First-principles data

formula, case, theory, remark, defect level (+2/0) above EV of 4H-SiC [eV], "ε(+2/0) relative to the conduction band minimum of 4H-SiC, measured downward [eV]", (+2/0) charge transition level above the a-SiO2 VBM [eV], "trap depth below the conduction band of amorphous SiO2, +2/0 transition [eV]"
O vacancy near the interface of SiO2 on the polar faces of 4H-SiC, "2.6 Å from interface 1 on the amorphous SiO2 side, Si-face (0001) 4H-SiC/SiO2 interface, bonded to 2 Si atoms", HSE06, one site in one model; not converged with the cell's size; this method missed its lab check, 0.64, 2.50, 2.92, 4.55